When Hf2TlC MAX phase is calculated with r2SCAN, the elongation of the equilibrium shape is 1.02, the flatness of the equilibrium shape is 1, the share of the equilibrium shape on its main form of face is 40 %, the mean surface energy of the equilibrium shape is 1.935 J/m², the formation energy of a 5 nm particle is -0.448 eV per atom and the sphericity of the equilibrium shape is 0.94.